DFT results

Formula & Symmetry & Case & Method & Remark & Result & measured \\
\hline
Hf3Zr3FeBi2 & P31m & Sc substituting for Zr, 1 in 9 & r²SCAN-L & - & density of states within about 0.4 eV of the Fermi level 0.799 states/eV per atom & - \\
Li$_8$TeSe$_3$O$_{16}$ & P2 & V$_{\mathrm{Li}}^{0}$ defect (site 3 of 5), 28-site supercell & DFT-r2SCAN & doubtful: the cell, or its vacuum, may be too small for this result & calculated widest gap near the Fermi level 1.408 eV; calculated gap between filled and empty levels 1.172 eV & - \\
Sc$_4$InGaON$_5$ & P1 & near configuration & DFT-r2SCAN & - & interaction energy of the pair (negative for attraction) 0.442 eV & - \\
strontium vanadium oxide Sr$_3$V$_2$O$_8$ & R$\bar{3}$m & S$_{\mathrm{O}}$ defect (5-fold site), 1 out of 32 & DFT-HSE06 & - & lattice constant a 5.763 Å; lattice constant c 20.02 Å; mean distance from the doped site to its nearest neighbour 2.149 Å; change in volume per atom 2.981 % & - \\
Y$_2$C$_2$Se & P$\bar{1}$ & B$_{\mathrm{C}}$ defect (site 2 of 2), 1 out of 12 & DFT-r2SCAN & - & substitution energy 0.51 eV & - \\
zirconium indium nitride Zr$_4$In$_2$N & I4$_1$/amd & Mo$_{\mathrm{Zr}}$ defect (14-fold site), 1 out of 16 & DFT-HSE06 & - & density of states within about 0.4 eV of the Fermi level 0.435 states/eV per atom & - \\
MoGe$_2$O$_6$ & C2/c & - & PBEsol+DMFT & - & largest lasting moment of a d shell in the paramagnet 1.816 μB; largest instantaneous moment of a d shell 2.158 μB & - \\
rubidium potassium rhodium chloride Rb$_2$KRhCl$_6$ & P$\bar{3}$m1 & H$_{\mathrm{i}}^{0}$ defect, 30-atom simulation cell, with respect to the elemental phases & DFT-PBEsol & - & formation energy 1.19 eV & - \\
AlSnS2 & R-3m & - & DFT (LDA) & - & density of states within about 0.4 eV of the Fermi level 0.235 states/eV per atom & - \\
Y$_6$AsSe$_5$ & C2/m & N$_{\mathrm{Se}}$ defect (site 2 of 3), 1 out of 15 & DFT (LDA) & - & density of states within about 0.4 eV of the Fermi level 0.417 states/eV per atom & - \\
Hf$_2$Ta$_6$Si$_3$Ge & C2 & - & SevenNet-0 (machine-learned potential) & - & shear modulus (Hill average) 50.83 GPa; Young's modulus (Hill average) 140.1 GPa; highest zone-centre vibration of the computed cell 341.1 cm⁻¹; energy of mixing from HfTa3Si2 and HfTa3Ge2 in the Fmm2 structure 3.290 meV/atom; Poisson's ratio (Hill average) 0.378; longitudinal speed of sound in a polycrystal 4.468 km/s & - \\
V-W-Fe compound VWFe$_2$ & P4/mmm & - & DFT-HSE06 & - & calculated band gap 0.00 eV & - \\
C40 NbSi$_2$ & - & - & MACE-MPA-0 (machine-learned potential) & - & formation energy -0.57 eV per atom & formation enthalpy = -138.1 kJ/mol (hexagonal, 298 K) \\
In$_5$AlN$_4$P$_2$ & P3m1 & - & WC & - & density of states within about 0.4 eV of the Fermi level 0.098 states/eV per atom & - \\
calcium manganese gallium germanide Ca$_3$MnGa$_3$Ge$_2$ & P$\bar{6}$2m & (10$\bar{1}$0) slab, 18.1 Å thick & DFT-HSE06 & doubtful: it includes the strain energy of another functional's geometry & surface energy 0.96 J/m² & - \\
lanthanum gold oxide LaAuO & P4/nmm & (101) slab, 14.1 Å thick & MS-PBEl & - & ionization potential 4.04 eV & - \\
Mg-Ir-Rh-Al compound MgIrRhAl & F$\bar{4}$3m & Ir$_{\mathrm{Rh}}^{0}$ defect, 32-site supercell & DFT-PBEsol & - & density of states within about 0.4 eV of the Fermi level 0.328 states/eV per atom & - \\
fergusonite LuTaO$_4$ & C2/c & P$_{\mathrm{O}}$ defect (4-fold site), 6.25% P-doped & DD-r²SCANH & - & calculated gap between filled and empty levels 2.446 eV; net spin moment of the cell 1 μB; largest spin moment on one atom 0.490 μB & - \\
Zn2Si & Fm-3m & - & DFT-r2SCAN & - & volume 16.6 Å³ per atom & - \\
Ta-W-Mo compound Ta$_2$WMo & Fm$\bar{3}$m & - & MS1 & - & density of states within about 0.4 eV of the Fermi level 0.729 states/eV per atom & - \\
Cs$_2$KRbTe$_2$Se$_4$ & Cm & - & optPBE-vdW & - & volume 37.7 Å³ per atom & - \\
TiSi$_3$TaC$_5$ & P3m1 & B$_{\mathrm{C}}$ defect (site 2 of 5), 1 out of 20 & HLE17 & - & density of states within about 0.4 eV of the Fermi level 0.206 states/eV per atom & - \\
tungsten molybdenum sulfide WMo$_2$S$_6$ & Cm & free-standing 2D crystal, thickness of 2 layers & r²SCAN+D3(BJ) & - & mean distance to the nearest neighbour 2.400 Å; height between the outermost atoms 9.294 Å; mean spacing of the layers 6.183 Å & - \\
platinum palladium fluoride PtPdF$_5$ & C2/c & - & PBEsol+DMFT & - & largest lasting moment of a d shell in the paramagnet 1.562 μB; largest instantaneous moment of a d shell 1.705 μB & - \\